Simulation summary

With transition-state theory on r²SCAN+rVV10, we obtain for the reaction Mo(cht)(CO)2* + H2 → MoH(cht)(CO)2* + H* (with that H on an atom that held the fragment) on a-Si3N4 (NH2: 4.3 nm⁻², NH: 4.3 nm⁻²) after Mo(cht)(CO)3(g) → Mo(cht)(CO)2(ads) + CO(g) (1.16 nm² surface unit cell, gas-phase pressure of 10 Pa) (remark: not checked against measurements; a lower path may exist; its edge-sharing tetrahedra may be unusually reactive; one patch of a glass that a learned potential made; other bonds change too; the adsorbed and transition states count from slightly different forms of the surface; the product can fall back, so it assumes a further step that takes 1 s; the reference surface relaxed to a lower form; the slab has a lower form; with estimated vibrations) a log10(net TOF / s⁻¹) at 150 °C, without competing reactions of -17.8, a log10(net TOF / s⁻¹) at 250 °C, without competing reactions of -16.5, a log10(net TOF / s⁻¹) at 350 °C, without competing reactions of -15.6 and a log10(net TOF / s⁻¹) at 450 °C, without competing reactions of -14.9.
With transition-state theory on ωB97M-V//r²SCAN+rVV10, we obtain for the reaction O-H* + Hf(NMe2)4 → O-Hf(NMe2)3* + HNMe2 (Hf(NMe2)4 = tetrakis(dimethylamido)hafnium) at a full inhibitor layer of butylphosphonic acid (bound by BuPO3H2 + OH* → PC4H10O3* + H2O; 0.7 per nm²) on methylated amorphous SiO2 (a model of SiOCH), with 2.8 Si-CH3 and 1.4 OH per nm² (1.45 nm² cell, gas at 10 Pa) (remark: not checked against measurements; from a constrained structure, not a true saddle; one patch of a glass that a learned potential made; the slab may have a lower form; the top may be a constrained point on the way into the layer; with estimated vibrations) a log10(net TOF / s⁻¹) at 150 °C, without competing reactions of -2.5, a log10(net TOF / s⁻¹) at 250 °C, without competing reactions of -3.0 and a log10(net TOF / s⁻¹) at 350 °C, without competing reactions of -3.4.
Calculations on the reaction Hf(NMe2)4 → Hf(NMe2)3* + NMe2* (Hf(NMe2)4 = tetrakis(dimethylamido)hafnium) at a full inhibitor layer of HCOOH (bound by HCOOH → CHO2* + ½ H2; 7.4 per nm²) on bare W(110) (1.48 nm² cell, gas at 10 Pa) with transition-state theory on r²SCAN+rVV10 (remark: not checked against measurements; from a constrained structure, not a true saddle; the final products' energy is unknown; the inhibitors move aside, over an unknown barrier; with estimated vibrations) yield a log10(net TOF / s⁻¹) at 150 °C, without competing reactions of -37.0, a log10(net TOF / s⁻¹) at 250 °C, without competing reactions of -31.3 and a log10(net TOF / s⁻¹) at 350 °C, without competing reactions of -27.4.
With transition-state theory on optB88-vdW//r²SCAN+rVV10, we obtain for the reaction MoOF4 → MoOF3* + F* at a full inhibitor layer of acetylacetone (enol) (bound by Hacac → C5H7O2* + ½ H2; 3.3 per nm²) on bare Mo(110) (1.54 nm² cell, gas at 10 Pa) (remark: not checked against measurements; each molecule is taken to wait as the bound ion; from a constrained structure, not a true saddle; other bonds change too; the adsorbed precursor is ionized, so this holds only at about one per cell; the product can fall back, so it assumes a further step that takes 1 s; the top may be a constrained point on the way into the layer; with estimated vibrations) a log10(net TOF / s⁻¹) at 250 °C, without competing reactions of -7.4, a log10(net TOF / s⁻¹) at 400 °C, without competing reactions of -8.6 and a log10(net TOF / s⁻¹) at 550 °C, without competing reactions of -9.4.
Calculations on the reaction RuCp2 → C10H9Ru* + H* (by C-H scission, with the H going to the surface's N; RuCp2 = bis(cyclopentadienyl)ruthenium) at a full inhibitor layer of butanal (bound by butanal → C4H7O* + ½ H2; 5.6 per nm²) on clean (100) surface of TiN (1.78 nm² surface unit cell, gas-phase pressure of 10 Pa) with transition-state theory on r²SCAN+rVV10 (remark: not checked against measurements; a spectator ligand has slipped on or left its metal; an unconfirmed saddle; the inhibitors move aside, over an unknown barrier; the product can fall back, so it assumes a further step that takes 1 s; with estimated vibrations) yield a log10(net TOF / s⁻¹) at 150 °C, without competing reactions of -47.0, a log10(net TOF / s⁻¹) at 250 °C, without competing reactions of -40.4 and a log10(net TOF / s⁻¹) at 350 °C, without competing reactions of -35.8.
With transition-state theory on rev-vdW-DF2//r²SCAN+rVV10, we obtain for the reaction O-H* + Hf(MeCp)2Me2 → O-Hf(MeCp)2Me* + CH4 (Hf(MeCp)2Me2 = dimethylbis(methylcyclopentadienyl)hafnium) on amorphous WO3 surface bearing 4.1 OH groups per square nanometer, a model of the native oxide on W metal (1.46 nm² surface unit cell, gas-phase pressure of 10 Pa) (remark: this method missed its lab check on sticking probabilities; one patch of a glass that a learned potential made) a log10(net TOF / s⁻¹) at 150 °C, without competing reactions of 4.1, a log10(net TOF / s⁻¹) at 250 °C, without competing reactions of 3.6, a log10(net TOF / s⁻¹) at 350 °C, without competing reactions of 2.8 and a log10(net TOF / s⁻¹) at 450 °C, without competing reactions of 2.2.
Calculations on the reaction RuCpEt(CO)2 → C9H9O2Ru* + H* (by C-H scission; RuCpEt(CO)2 = dicarbonyl(cyclopentadienyl)(ethyl)ruthenium) at a full inhibitor layer of aniline (bound by aniline → C6H6N* + ½ H2; 1.9 per nm²) on clean ruthenium (0001) surface (1.57 nm² surface unit cell, gas-phase pressure of 10 Pa) with transition-state theory on optB88-vdW//r²SCAN+rVV10 (remark: not checked against measurements; a higher saddle may lie on the way; an unconfirmed saddle; assumes that the H is carried off; with estimated vibrations) yield a log10(net TOF / s⁻¹) at 150 °C, without competing reactions of 4.2, a log10(net TOF / s⁻¹) at 250 °C, without competing reactions of 4.2 and a log10(net TOF / s⁻¹) at 350 °C, without competing reactions of 4.1.
Calculations on the reaction PhSH → SH* + C6H5* (PhSH = benzenethiol) on clean copper (111) surface (0.88 nm² surface unit cell, gas-phase pressure of 10 Pa) with transition-state theory on r²SCAN+rVV10 (remark: this method missed its lab check on sticking probabilities; the product can fall back, so it assumes a further step that takes 1 s; with estimated vibrations) yield a log10(net TOF / s⁻¹) at 150 °C, without competing reactions of 1.8, a log10(net TOF / s⁻¹) at 250 °C, without competing reactions of -0.3, a log10(net TOF / s⁻¹) at 350 °C, without competing reactions of -2.5 and a log10(net TOF / s⁻¹) at 450 °C, without competing reactions of -4.0.
With transition-state theory on ωB97M-V//r²SCAN+rVV10, we obtain for the reaction pyridine → C5H5N(H)* (in which the surface's O-H bond parts, with what it took from the surface in brackets) on OH-terminated amorphous TiO2 (4.1 OH nm⁻²) (1.46 nm² surface unit cell, gas-phase pressure of 10 Pa) (remark: r2SCAN+rVV10 missed its lab check on sticking probabilities; no saddle was found; one patch of a glass that a learned potential made; the product can fall back, so it assumes a further step that takes 1 s) a log10(net TOF / s⁻¹) at 150 °C, without competing reactions of 2.9, a log10(net TOF / s⁻¹) at 250 °C, without competing reactions of -0.1, a log10(net TOF / s⁻¹) at 350 °C, without competing reactions of -2.2 and a log10(net TOF / s⁻¹) at 450 °C, without competing reactions of -3.7.
With transition-state theory on r²SCAN+rVV10, we obtain for the reaction GeH4 → GeH3* + H* (with the H going to the surface's O) on amorphous HfO2 with 6.7 OH per nm² (1.19 nm² cell, gas at 10 Pa) (remark: this method missed its lab check on sticking probabilities; a by-product's leaving isn't counted; one patch of a glass that a learned potential made; other bonds change too; the product can fall back, so it assumes a further step that takes 1 s; with estimated vibrations) a log10(net TOF / s⁻¹) at 150 °C, without competing reactions of -18.2, a log10(net TOF / s⁻¹) at 250 °C, without competing reactions of -17.3, a log10(net TOF / s⁻¹) at 350 °C, without competing reactions of -16.7 and a log10(net TOF / s⁻¹) at 450 °C, without competing reactions of -16.2.
Calculations on the reaction O-H* + IMe → O* and (IMe·H)* (IMe = 1,3-dimethylimidazol-2-ylidene) on OH-terminated amorphous Al2O3 (7.2 OH nm⁻²) (1.11 nm² surface unit cell, gas-phase pressure of 10 Pa) with transition-state theory on r²SCAN+rVV10 (remark: this method missed its lab check on sticking probabilities; no saddle was found; one patch of a glass that a learned potential made; the product can fall back, so it assumes a further step that takes 1 s; the slab has a lower form) yield a log10(net TOF / s⁻¹) at 150 °C, without competing reactions of -1.5, a log10(net TOF / s⁻¹) at 250 °C, without competing reactions of -1.3, a log10(net TOF / s⁻¹) at 350 °C, without competing reactions of -1.3 and a log10(net TOF / s⁻¹) at 450 °C, without competing reactions of -2.6.
Calculations on the reaction [C2H5O]* + HfCl4 → Cl* + [C2H5O]HfCl3 at a full inhibitor layer of ethanol (bound by EtOH + OH* → C2H5O* + H2O; 4.5 per nm²), less one molecule per cell, on hydroxylated (-111) surface of monoclinic ZrO2, with 4.5 bridging OH groups per nm² (1.33 nm² surface unit cell, gas-phase pressure of 10 Pa) with transition-state theory on r²SCAN+rVV10 (remark: not checked against measurements; no saddle was found; the products lie above the transition state; with estimated vibrations) yield a log10(net TOF / s⁻¹) at 150 °C, without competing reactions of -12.2, a log10(net TOF / s⁻¹) at 250 °C, without competing reactions of -6.2 and a log10(net TOF / s⁻¹) at 350 °C, without competing reactions of -2.2.